DFT results

Q: What does HSEsol give for F on O's site next to Sc on Zr's site in monoclinic ZrO2 [P21/c] (in its lowest form at each charge) (remark: not checked against measurements)?
A: The E(+1/0) - E_VBM is 0.26 eV, the ∂(ε(+1/0) − E_VBM)/∂P is 6 meV/GPa and the ∂(E_CBM − ε(+1/0))/∂P is 1 meV/GPa.